Computed values

When a surface N atom (bonded to H and Si, and to Ta of the adsorbate; 1.1 Å below the adsorbate-free surface's top heavy atom) beside intact adsorbed TaCl5 on non-crystalline Si3N4 functionalized with NH2 at 4.3 groups/nm² and NH at 4.3 groups/nm² (at a coverage of 0.86/nm²) is calculated with PBEsol ΔSCF on r2SCAN+rVV10 geometries (remark: its lab check passed, but had no case like this; one small patch, and a learned potential made the glass; the surface is metastable, as it has a lower form; a bond of the surface opens), the BE(N 1s) relative to E_vac of the surface prior to adsorption (single-line experimental calibration) is 401.28 eV and the E_B(N 1s) − E_B(substrate N 1s) is 0.11 eV.